Computed values

At the HSE03 level, a neutral Au vacancy in Mg3Au2Zn2 [Cmmm] (28-atom cell) shows a density of states N(E) averaged over approximately E_F ± 0.4 eV of 0.258 states/eV per atom.

According to HISS, SrCu3Ge2 [P63/mmc] has a density of states N(E) averaged over approximately E_F ± 0.4 eV of 0.318 states/eV per atom.

According to r2SCAN meta-GGA, neutral vanadium on the gallium site (site 1 of 2) in orthorhombic V₁₂Ga₃Sn [Pmmm, No. 47] (32-atom supercell) has a density of states N(E) averaged over approximately E_F ± 0.4 eV of 1.218 states/eV per atom.

According to r2SCAN meta-GGA, a substitutional cobalt impurity at the copper site (Co_Cu) in cubic Cu₃AsS₄ [P4̄3m, No. 215] (substituted fraction x = 1/12) has a density of states N(E) averaged over approximately E_F ± 0.4 eV of 0.312 states/eV per atom, a spin polarisation near the Fermi level of -2.17 % and a largest single-site spin moment (m_max) of 2.187 Bohr magnetons.

According to GGA-PBEsol, neutral gold on the magnesium site (Au_Mg) (next to 2 Au, 4 Mg and 6 Pt) in monoclinic Mg₆Pt₅Au [P2/m, No. 10] (24-atom supercell) has a density of states N(E) averaged over approximately E_F ± 0.4 eV of 0.234 states/eV per atom.

At the r2SCAN meta-GGA level, neutral magnesium on the aluminum site (Mg_Al) in rhombohedral Mg₂IrAl₃ [R3̄m, No. 166] (24-atom supercell) shows a density of states N(E) averaged over approximately E_F ± 0.4 eV of 0.315 states/eV per atom.

At the r2SCAN meta-GGA level, a substitutional palladium impurity at the germanium site (Pd_Ge) (site 1 of 3) in trigonal IrGe₄ [P3₁21, No. 152] (substituted fraction x = 1/24) shows a density of states N(E) averaged over approximately E_F ± 0.4 eV of 0.277 states/eV per atom.

At the GGA-PBEsol level, a substitutional phosphorus impurity at the germanium site (P_Ge) (next to 2 Ge and 2 Sn) in tetragonal SnGe₄C [I4̄m2, No. 119] (substituted fraction x = 1/20) shows a density of states N(E) averaged over approximately E_F ± 0.4 eV of 0.220 states/eV per atom.

At the HSE06 hybrid DFT level, a neutral In vacancy (site 1 of 3) in PtIn6 [P4/mmm] (28-atom cell) shows a density of states N(E) averaged over approximately E_F ± 0.4 eV of 0.409 states/eV per atom.

According to rev-vdW-DF2, a substitutional phosphorus impurity at the sulfur site (P_S) (site 1 of 4) in monoclinic W₃SnS₄Se₄ [Pm, No. 6] (substituted fraction x = 1/8) has a density of states N(E) averaged over approximately E_F ± 0.4 eV of 0.323 states/eV per atom.

At the DFT-LDA level, a neutral S vacancy (site 2 of 5) in TiSn3S5Se3 [P1] (24-atom cell) shows a density of states N(E) averaged over approximately E_F ± 0.4 eV of 0.167 states/eV per atom.

At the r2SCAN meta-GGA level, Bi substituting for Sb in LaYSbTe [R3m] (1 in 7) shows a density of states N(E) averaged over approximately E_F ± 0.4 eV of 0.442 states/eV per atom.